freestanding 1T-PtSe2 monolayer with one C adatom / dielectric-dependent range-separated hybrid r2SCAN (remark: the same atoms are lower as another defect; an unsure charge correction; such values missed their lab check) / transition level above valence band (+2/+1) -0.08 eV / transition level below conduction band (+2/+1) 2.55 eV / transition level relative to the vacuum level (+2/+1) -6.52 eV
wurtzite GaN with Zn on 16.7% of the cation sites and Si on 16.7% of the cation sites, stress-free, one quasi-random Ga32Zn8Si8N48 cell, lowest unconstrained path found for polarization reversal in 48 formula units / r2SCAN+rVV10 (remark: not checked against measurements) / switching barrier 114.1 meV per formula unit
InGaZnO4 in the amorphous phase, Ga atom (neighbours O at 1.89, 1.90, 1.93 and 1.94 Å; H at 1.76 Å; nearest metal Zn at 2.81 Å; 1.76 Å from the defect) at interstitial H (charge -1; as H on metal; nearest metals Ga at 1.8 Å, In at 2.0 Å, Ga at 2.9 Å, In at 2.9 Å and In at 3.0 Å) / HSE06 ΔSCF on r2SCAN geometries (remark: not checked against measurements; a learned potential made the glass; usually not the lowest form at this charge; without the cell's charged background, about 0.2 eV higher per unit of positive charge) / core-level Ga 2p binding-energy shift (relative to its element's mean in the defect-free film) -0.02 eV
gaseous [InH3]2, name: indium trihydride dimer / B2GP-PLYP-D3(BJ)//ωB97X-D3(BJ) (remark: not checked against measurements) / vertical ionization energy 10.49 eV / adiabatic ionization energy (the cation is in loosely held pieces) 7.75 eV / adiabatic electron affinity (the anion is rearranged) 0.88 eV / anion vertical detachment energy (the anion is rearranged) 3.02 eV
atomic Br adsorbed on Mo/Si-terminated tetragonal MoSi2(110) / r2SCAN+rVV10//rev-vdW-DF2 (remark: the same calculation in rev-vdW-DF2 missed its lab check on binding energies) / harmonic free energy of adsorption at 10 Pa (200 °C) -2.38 eV / harmonic free energy of adsorption at 10 Pa (300 °C) -2.18 eV / harmonic free energy of adsorption at 10 Pa (400 °C) -1.98 eV
Si(100)-(2×1), with one H on each dimer atom, reaction Si-H* + TiI4 → Si-TiI3* + HI, 1.18 nm² cell / rev-vdW-DF2//r2SCAN+rVV10 (remark: r2SCAN+rVV10 missed its lab check on barriers) / activation barrier (from the adsorbed state) 1.64 eV / transition-state energy (relative to the separated reactants) 1.18 eV
α-alumina, Al vacancy (V(Al)), charge 0, spin 3/2, about C3 symmetry, nucleus: O with 3 Al at 1.87 to 1.94 Å, with the most spin, mean of 3 alike / DD-PBE0 on HSE06 geometries (remark: the ground state is unsure) / isotropic ¹⁷O hyperfine coupling a -18.2 MHz / axial ¹⁷O hyperfine coupling b (A∥ = a + 2b) -42.2 MHz / quadrupole coupling eQVzz/h of ¹⁷O -13.9 MHz / net spin on the atom (in its Voronoi cell) 0.819 electrons
dicopper antimonide (space group P4/nmm) / r²SCAN (remark: not checked against measurements) / squared Drude plasma energy (along a) 47.7 eV² / squared Drude plasma energy (along c) 32.5 eV²
Cu(111) (clean surface), ordered monolayer of the phosphonic acid C10H6F17O3P (R-PO(OH)2 → RPO3H* + ½ H2, R = 1H,1H,2H,2H-perfluorodecyl), areal density 2.6 nm⁻², 1-molecule supercell / rev-vdW-DF2 (remark: this kind of calculation missed its lab check) / monolayer thickness (from the uncoated surface's top atom to the molecules', not counting H) 13.0 Å
gas-phase dissociative ionization e⁻ + SiMe(OMe) → SiMe⁺ + OCH3 + 2 e⁻ / ωB97M-V//ωB97X-D3(BJ) (remark: not checked against measurements) / thermochemical threshold energy at 0 K 11.53 eV
4H-SiC (space group P63mc), N on C's site next to a vacancy of Si, in its lowest form at each charge / DD-r2SCAN (remark: not checked against measurements) / relaxation volume (charge 0) 0.6 Å³ / slope of the formation energy with tensile biaxial strain in the (001) plane (charge 0) 57 meV/% / slope of the formation energy with tensile strain under uniaxial stress along [100] (charge 0, minimum over orientations) 8 meV/% / slope of the formation energy with tensile strain under uniaxial stress along [100] (charge 0, maximum over orientations) 30 meV/%
NiSi(010) (clean surface, Pnma indexing, b = shortest axis), F atom (bonded to Mo, and to Si of the surface; one of 2 alike) of intact adsorbed MoF6, surface coverage 0.89 nm⁻² / r2SCAN ΔSCF on r2SCAN+rVV10 geometries (remark: its lab check passed, but had no case like this; the thin slab distorts; the surface is metastable, as it has a lower form; partly dissociated, with a bond stretched by over 18%; at best metastable, as a reacted form is lower) / core-level F 1s binding energy (from the Fermi level, calibrated to one measured line) 685.99 eV
substitutional Pt at a lattice site 2.2 Å below the stepped Ir(211) surface / rev-vdW-DF2 (remark: this method missed its lab check on pure metals) / substitution energy (Pt taken from solid Pt, Ir returned to solid Ir) 0.19 eV / segregation energy (from the like site 4.6 Å deep, negative if this site is favored) -0.07 eV
amorphous In-Ga-Zn oxide (In:Ga:Zn = 1:3:2), O atom (bonded to 2 In, 1 Ga and 1 Zn at 1.81 to 2.31 Å), defect-free, quenched sample 3 / LAK on r2SCAN geometries (remark: such values missed their lab check; a learned potential made the glass; the sign means little, as η is near 1) / quadrupole coupling C_Q of ¹⁷O 3.06 MHz
unsupported (011) nanosheet comprising 8 cationic layers of m-Hf0.5Zr0.5O2 (P21/c), Hf and Zr on alternating planes, each surface covered with 3 H2O per 38 Å² cell / r2SCAN+rVV10 (remark: not checked against measurements; sensitive to the arrangement of H; the k-mesh can miss a band edge) / electron affinity (from the bulk band edge, face with the higher vacuum level) 1.69 eV / electron affinity (from the bulk band edge, face with the lower vacuum level) 1.65 eV
OH-terminated α-cristobalite SiO2(101) bearing 4.9 single Si–OH groups per square nanometer, surface O atom (bonded to H and Si, and to Al of the adsorbate; donating an H bond to O; 0.1 Å below the adsorbate-free surface's top heavy atom) beside intact adsorbed AlMeCl2, surface coverage 0.61 nm⁻² / HSE06 ΔSCF on r2SCAN+rVV10 geometries (remark: its lab check passed, but had no case like this) / core-level O 1s binding energy (from the vacuum level of the adsorbate-free surface, calibrated to one measured line) 539.85 eV / core-level O 1s binding-energy shift (relative to the substrate's own line) 1.90 eV
RbAu5 (space group P6/mmm), r²SCAN geometry / r²SCAN / mean Fermi velocity 9.90 ×10⁵ m/s
titanium diboride (space group P6/mmm), Ni diffusing by the vacancy mechanism, replacing titanium, with a titanium-site vacancy as its partner / optB86b-vdW on r2SCAN geometries (remark: not checked against measurements; an upper bound; activation energies built on it missed their lab check) / migration barrier (within the (001) plane) 4.73 eV / upper bound on the migration barrier (in all three dimensions) 8.54 eV / top of the highest hop in which the guest moves (above the lowest guest-vacancy pair) 1.46 eV
gas-phase DEA reaction HCOCl + e⁻ → HCO + Cl⁻ / r2SCAN-D4//ωB97X-D3(BJ) (remark: not checked against measurements) / thermochemical threshold energy at 0 K 0.01 eV
gas-phase dissociative ionization e⁻ + i-C3F7CN → i-C3F7⁺ + CN + 2 e⁻, parent molecule: heptafluoroisobutyronitrile / B2GP-PLYP-D3(BJ)//ωB97X-D3(BJ) (remark: this method's mean absolute error is over its lab check's limit) / thermochemical threshold energy at 0 K 14.84 eV
bare TiSi2 (C54) (001), reaction [C6H6N]* + MoO2Cl2 → Cl* + [C6H6N]MoO2Cl* at a full inhibitor layer of aniline (bound by aniline → C6H6N* + H*; 4.5 per nm²), A = 1.57 nm², P = 10 Pa / transition-state theory on optB88-vdW//r2SCAN+rVV10 (remark: not checked against measurements; from a constrained structure, not a true saddle; the slab has a lower form; the top may be a constrained point on the way into the layer; with estimated vibrations) / log10 of the net rate per site in s⁻¹, ignoring competing reactions (250 °C) -8.2 / log10 of the net rate per site in s⁻¹, ignoring competing reactions (400 °C) -6.5 / log10 of the net rate per site in s⁻¹, ignoring competing reactions (550 °C) -5.8
the reaction SiClF2* → SiClF* + F* on Si-terminated CoSi2(111) / harmonic transition-state theory on rev-vdW-DF2 (remark: this method missed its lab check on barriers) / log10 of the forward rate constant in s⁻¹ (200 °C) 6.4 / log10 of the forward rate constant in s⁻¹ (300 °C) 7.5 / log10 of the forward rate constant in s⁻¹ (400 °C) 8.3 / log10 of the backward rate constant in s⁻¹ (300 °C, per site at unit coverages) 11.1
amorphous In-Ga-Zn oxide (In:Ga:Zn = 2:1:1), In atom (bonded to 6 O; 3.15 Å from the defect) at interstitial H (charge -1; as H on metal; nearest metals Zn at 1.7 Å, In at 2.0 Å, Ga at 2.7 Å, In at 3.2 Å and In at 3.3 Å) / r²SCAN (remark: not checked against measurements; a learned potential made the glass; usually not the lowest form at this charge; without the cell's charged background, about 0.2 eV higher per unit of positive charge; with the core hole its sign may differ) / initial-state In 1s binding-energy shift (relative to its element's mean in the defect-free film) -0.38 eV / initial-state In 1s binding-energy shift (relative to the same atom without the defect) 0.04 eV
the reaction HI* + O* → OH* + I* on Mo(321) / harmonic transition-state theory on optB88-vdW//rev-vdW-DF2 (remark: the same calculation in rev-vdW-DF2 missed its lab check on barriers) / log10 of the forward rate constant in s⁻¹ (200 °C, per site at unit coverages) 12.4 / log10 of the forward rate constant in s⁻¹ (300 °C, per site at unit coverages) 12.4 / log10 of the forward rate constant in s⁻¹ (400 °C, per site at unit coverages) 12.5 / log10 of the backward rate constant in s⁻¹ (300 °C, per site at unit coverages) -1.4
H/Ge(001)-(2×1), H-covered everywhere but the reaction site, reaction GeH4(g) → GeH3* + H* (dissociative adsorption; GeH3 goes to the Ge atom and H to the Sn atom) at the two atoms of one dimer (bare Ge and bare Sn), 2.56 nm² slab cell / r2SCAN+rVV10 (remark: this method missed its lab check on barriers) / activation barrier (from the adsorbed state) 1.02 eV / transition-state energy (relative to the separated reactants) 0.64 eV / overall barrier (largest rise from any state to a later one) 1.02 eV
tetragonal (P42/nmc) HfO2 with Ce on 12.5% of the cation sites, clamped to the polar phase's (111) plane at +2% biaxial strain, in its own lowest orientation, one quasi-random Hf28Ce4O64 cell / r²SCAN (remark: the same calculation in r2SCAN+rVV10 missed its lab check; the tetragonal cell is distorted, and is tetragonal only on average) / mean static permittivity (at fixed strain) 32.3 / static permittivity normal to the film (at fixed strain, with its fourfold axis at about 55° to the film's normal) 25.9 / lowest principal static permittivity (at fixed strain) 22.6 / middle principal static permittivity (at fixed strain) 30.7 / highest principal static permittivity (at fixed strain) 43.5
Al(C2H5)3 adsorbed on Al-terminated θ-CuAl2(001) precovered with 2.2 dmap per nm², 1.83 nm² cell, dmap: 1-dimethylamino-2-propoxide / rev-vdW-DF2 (remark: the surface itself rearranges; it may split as it lands) / longest Al-C bond length within the adsorbate 2.01 Å / C-C bond length within the adsorbate 1.54 Å
a-InGaZnO (In:Ga:Zn = 3:1:2), O atom (bonded to 1 In, 2 Ga and 1 Zn at 1.88 to 2.35 Å), defect-free quenched configuration #4 / HSE06 on r2SCAN geometries (remark: such values missed their lab check; a learned potential made the glass) / quadrupole coupling C_Q of ¹⁷O 2.58 MHz
zinc-blende GeSi, O dopant on a Ge site (O(Ge)), ordered model, charge state 0, off-center O after relaxation, akin to a vacancy–interstitial complex / r2SCAN + T-matrix and Boltzmann transport (remark: this method missed its lab check; the real, disordered material conducts heat much less well) / lattice thermal conductivity at 300 K (1e17 defects/cm³) 126 W/(m K) / lattice thermal conductivity at 300 K (1e18 defects/cm³) 116 W/(m K) / lattice thermal conductivity at 300 K (1e19 defects/cm³) 77.5 W/(m K) / lattice thermal conductivity at 300 K (1e20 defects/cm³) 30.8 W/(m K) / lattice thermal conductivity at 300 K (1e21 defects/cm³) 10.0 W/(m K)
bare (0001) face of ruthenium, reaction Et2S → C2H5S* + C2H5* (Et2S = diethyl sulfide), lateral cell area: 1.01 nm² / RPBE//r2SCAN+rVV10 (remark: r2SCAN+rVV10 missed its lab check on barriers; a lower path may exist) / activation barrier (from the adsorbed state) 1.03 eV / transition-state energy (relative to the separated reactants) 0.22 eV
gaseous Rh(CO)⁺, triplet, cation of: carbonylrhodium / ωB97X-D3(BJ) / zero-point energy 0.202 eV
2H-MoSe2 (space group P63/mmc), Ti on Mo's site / HSE (remark: less sure for a partly filled d or f shell; this method missed its lab check) / transition level above valence band (-1/-2) 0.75 eV / transition level below conduction band (-1/-2) 0.67 eV